{"compound": "Ga2Mg2S5", "space_group": "P-3m1, #164", "method": "r²SCAN", "r2SCAN high-frequency relative permittivity": 5.16}
{"compound": "Cu4Ge", "space_group": "I4/m", "system": "(110) surface", "method": "r²SCAN", "E_vac − E_F [eV]": 4.73}
{"compound": "Ti5N4", "space_group": "C2/m, #12", "method": "r²SCAN", "net magnetization [μ_B/atom]": 0.00}
{"compound": "Ga8SbAs7", "space_group": "F-43m", "method": "G0W0 with spin-orbit coupling", "calculated electronic band gap [eV]": 0.85}